Computed values

| formula | symmetry | system | method | remark | mean electron effective mass [m_e] |
|---|---|---|---|---|---|
| rhombohedral Sn₃S₄Se₂ | #146 | ultrathin sheet, 1 layer thick | HISS | - | 0.33 |
| orthorhombic Sr₂ZnSbP | #46 | - | DFT (r2SCAN) | - | 0.59 |
| triclinic CuS₂C₂O₆F₆ | #2 | ultrathin sheet, 1 layer thick | r2SCAN+D4 | doubtful | 3.61 |
| tetragonal Be₄CdTe₅ | #119 | - | HISS+SOC | - | 0.37 |
| trigonal Mg₂CdZnSe₄ | #156 | - | r2SCAN+D3(BJ)-ATM | - | 0.16 |
| K2NaSbO4 | I-4 | - | DFT (PBEsol) | - | 0.48 |
| triclinic BiSb₃Ge₂O₁₀ | #1 | - | DFT (PBEsol) | - | 0.57 |
| HfPt2S3Se3 | Cm | - | optB86b-vdW | - | 0.43 |
| hexagonal barium gallate | #182 | - | DFT (PBEsol) | - | 0.35 |
| TeAsCl | P3m1 | sheet, 1 layer | HSE06+D3(BJ) | - | 0.17 |
| rhombohedral CaLaAsSe | #160 | - | DFT (PBEsol) | - | 0.31 |
| HfZr3O8 | P422 | - | DFT (PBEsol) | - | 0.90 |
| monoclinic Na₄Y₂ScInSe₈ | #12 | - | DFT (r2SCAN) | - | 0.23 |
| tetragonal ordered ZnTe₀.₂₅Se₀.₇₅ | #107 | - | rVV10 | - | 0.30 |
| WMo4S4Se6 | Cm | sheet, 2 layers | rVV10 | - | 0.53 |
| monoclinic Mg₂Al₃GaO₈ | #8 | - | DFT (PBEsol) | - | 0.34 |
| GeBi2Se4 | R3m | - | TASK | - | 0.27 |
| monoclinic V₂CdBr₆ | #12 | - | r2SCAN+D3(BJ) | - | 0.45 |
| triclinic Cu₄Cd₂Si₂Te₅S₃ | #1 | - | DFT (r2SCAN) | - | 0.17 |
| FrAgSnF6 | P312 | - | SOGGA | - | 0.61 |
| monoclinic Sn₄GeS₅Se₅ | #8 | - | rVV10 | - | 0.35 |
| monoclinic Sr₄Zn₂As₂BiSb | #8 | - | DFT (r2SCAN) | - | 0.55 |
| monoclinic ordered AlP₀.₅As₀.₅ | #11 | - | DFT-LDA | - | 0.19 |
| orthorhombic KCd₂F₅ | #71 | - | r2SCAN+D3(BJ)-ATM | - | 0.49 |